| Compound | Symmetry | Method | Result |
|---|---|---|---|
| tetragonal PuMn2Si2 | #139 | r2SCAN | lightness (L*) 76; CIE a* 1; CIELAB b* 3; C* 3 |
| orthorhombic Ag3ReBr8 | #21 | r2SCAN+rVV10 | Fermi-level density of states 0.41 per eV per atom |
| tetragonal Eu3Rh2B2N3 | #139 | r2SCAN | ε_2^inter(0.5 eV) 31; ε_2^inter(0.75 eV) 19; ε_2^inter(1 eV) 12; ε_2^inter(1.25 eV) 10; ε_2^inter(1.5 eV) 11; ε_2^inter(2 eV) 11 |
| orthorhombic FeCr4F12 | #71 | HSE06 | calculated energy band gap 0.00 eV |
| tetragonal Ca4Pd2N | #139 | r2SCAN | (ρλ)_max (worst transport axis) 42.4 ×10⁻¹⁶ Ω m² |
| monoclinic Mg2Pt3Zn2 | #12 | r2SCAN | real part of the dielectric function at 633 nm -11; absorptive part ε_2 of the complex permittivity for 633 nm light 15 |
| NiTiO3 | P1 | r2SCAN+U shifted to the HSE06 gap | lowest photon energy with direct absorption coefficient α_dir ≥ 1 μm⁻¹ 3.34 eV; calculated excess of the optical onset over the energy gap 0.38 eV; lowest photon energy with direct absorption coefficient α_dir ≥ 10 μm⁻¹ 4.31 eV; α at 589 nm (direct transitions only) 0.00 per μm; limiting efficiency of a 0.5-micrometre-thick solar cell based on the direct absorption spectrum 2.0 % |
| orthorhombic PuGa4 | #74 | r2SCAN | reflectance at a wavelength of 450 nm 67 %; reflectance at a wavelength of 550 nm 67 %; reflectance at a wavelength of 633 nm 67 %; reflectance at a wavelength of 650 nm 67 % |
| hexagonal ZrOsP | #189 | r2SCAN | PDOS(E_F) of zirconium 4d orbitals per eV per atom of Zr 0.86; PDOS(E_F) of osmium 5d orbitals per eV per atom of Os 0.78; PDOS(E_F) of phosphorus 3p orbitals per eV per atom of P 0.19 |
| monoclinic Zn2Te3O8 | #15 | r2SCAN | electron effective mass for density of states calculations 5.8 m_e; N_c at room temperature 3.5e+20 per cm³; energy offset of the second conduction band from the first 0.00 eV; m_h* 5.4 m_e; m*_DOS,h 13 m_e; valence-band effective DOS at room temperature 1.1e+21 per cm³ |
| monoclinic PdPoBr2 | #11 | r2SCAN+rVV10 | electron effective mass along an axis tilted 16 degrees from [10−1] 0.42 m_e; m_e* along b 0.58 m_e; electron effective mass along an axis tilted 3 degrees from [101] 0.69 m_e |
| MgNiP2O7 | P21/c | r2SCAN+U | hole effective mass along the c axis 7.0 m_e; m_h* (∥ b) 7.1 m_e |
| tetragonal Rh5CuIn4 | #123 | r2SCAN | (ρλ)_max (worst transport axis) 33.6 ×10⁻¹⁶ Ω m² |
| hexagonal NpB2 | #191 | r2SCAN | reflectance at a wavelength of 450 nm 55 %; reflectance at a wavelength of 550 nm 55 %; reflectance at a wavelength of 633 nm 59 %; reflectance at a wavelength of 650 nm 58 % |
| tetragonal HgTh2N2 | #139 | r2SCAN | Th–N nearest-neighbor distance 2.36 Å; Hg–Th nearest-neighbor distance 3.57 Å |
| monoclinic La6Sb3As2P | #12 | r2SCAN+rVV10 | La–P nearest-neighbor distance 3.07 Å; La–As nearest-neighbor distance 3.10 Å; La–Sb nearest-neighbor distance 3.23 Å |